Task: estimate the transition-state theory on r2SCAN+rVV10 result for the reaction Mo(CO)6 → MoC6O6(NH2)* (in which the surface's Si-N bond parts, with what it took from the surface in brackets) at a full inhibitor layer of butanoic acid (bound by nPrCOOH + NH2* → C4H7O2* + NH3; 4.3 per nm²) on a-Si3N4 with an areal density of 4.3 per nm² for NH2 and 4.3 per nm² for NH (surface cell area 1.16 nm², p = 10 Pa) (remark: not checked against measurements; an unconfirmed saddle; its edge-sharing tetrahedra may be unusually reactive; one patch of a glass that a learned potential made; the product can fall back, so it assumes a further step that takes 1 s; the slab has a lower form; with estimated vibrations).
Answer: log10 of the net rate per site in s⁻¹, ignoring competing reactions (150 °C) -22.2, log10 of the net rate per site in s⁻¹, ignoring competing reactions (250 °C) -19.2 and log10 of the net rate per site in s⁻¹, ignoring competing reactions (350 °C) -18.2

Q: What does transition-state theory on r2SCAN+rVV10 give for the reaction [C4H10O3P]H* + Hf(NMe2)4 → [C4H10O3P]Hf(NMe2)3* + HNMe2 (Hf(NMe2)4 = tetrakis(dimethylamido)hafnium) at a full inhibitor layer of butylphosphonic acid (bound by BuPO3H2 + OH* → PC4H10O3* + H2O; 3.3 per nm²) on amorphous HfO2 with 6.7 OH per 100 Å² of surface (surface cell area 1.19 nm², p = 10 Pa) (remark: not checked against measurements; from a constrained structure, not a true saddle; one patch of a glass that a learned potential made; the separated products may be too high; the top may be a constrained point on the way into the layer; with estimated vibrations)?
A: The log10 of the net rate per site in s⁻¹, ignoring competing reactions (150 °C) is -3.6, the log10 of the net rate per site in s⁻¹, ignoring competing reactions (250 °C) is -4.4 and the log10 of the net rate per site in s⁻¹, ignoring competing reactions (350 °C) is -4.9.

Q: What does transition-state theory on rev-vdW-DF2//r2SCAN+rVV10 give for the reaction Ru(C6H6)(chd) → Ru(C6H6)* + chd (Ru(C6H6)(chd) = (benzene)(1,3-cyclohexadiene)ruthenium) at a full inhibitor layer of (dimethylamino)trimethylsilane (bound by SiMe3(NMe2) + H* → SiC3H9* + C2H7N; 2.8 per nm²) on amorphous SiO2 with 4.1 OH per 100 Å² of surface (surface cell area 1.45 nm², p = 10 Pa) (remark: not checked against measurements; a higher saddle may lie on the way; a spectator ligand has slipped on or left its metal; from a constrained structure, not a true saddle; one patch of a glass that a learned potential made; the constraint may raise the top; the slab has a lower form; the true top may be higher; with estimated vibrations)?
A: The log10 of the net rate per site in s⁻¹, ignoring competing reactions (150 °C) is -50.7, the log10 of the net rate per site in s⁻¹, ignoring competing reactions (250 °C) is -41.3 and the log10 of the net rate per site in s⁻¹, ignoring competing reactions (350 °C) is -34.8.

Task: estimate the transition-state theory on optB88-vdW//r2SCAN+rVV10 result for the reaction MoCl5 → MoCl4* + Cl* at a full inhibitor layer of butanal (bound by butanal → C4H7O* + ½ H2; 3.8 per nm²) on pristine Ru(0001) (surface cell area 1.57 nm², p = 10 Pa) (remark: not checked against measurements; a higher saddle may lie on the way; from a constrained structure, not a true saddle; the adsorbed precursor is ionized, so this holds only at about one per cell; the inhibitors move aside, over an unknown barrier; the product can fall back, so it assumes a further step that takes 1 s; the top may be a constrained point on the way into the layer; with estimated vibrations).
Answer: log10 of the net rate per site in s⁻¹, ignoring competing reactions (250 °C) 4.1, log10 of the net rate per site in s⁻¹, ignoring competing reactions (400 °C) 0.6 and log10 of the net rate per site in s⁻¹, ignoring competing reactions (550 °C) -2.0